When the etch step (*Ge)SiH2(OH) + HF(g) + H2O(g) → *GeH + H2O(g) + SiH2F(OH)(g) (HF breaking the last Si-Ge back bond, with H2O as the proton's relay) on H/Ge(111) at a coverage of one H on every top-layer Ge atom (supercell cross-section 1.25 nm²) is calculated with r²SCAN+rVV10, the length of the new Ge-H bond in the product is 1.54 Å.